Simulation summary

## reaction Ru(acac)2(CO)2* → Ru(acac)(CO)2* + acac* on Al-terminated RuAl(100), acac: acetylacetonate
optB88-vdW//rev-vdW-DF2 results
remark: the same calculation in rev-vdW-DF2 missed its lab check
ETS − EIS, with the adsorbed reactant as initial state: 0.46 eV
transition-state energy relative to the gas-phase reactant: -3.81 eV